DFT results

compound	symmetry	method	formation energy [eV atom⁻¹]
YAgZrS4	No. 74	r2SCAN meta-GGA	-1.71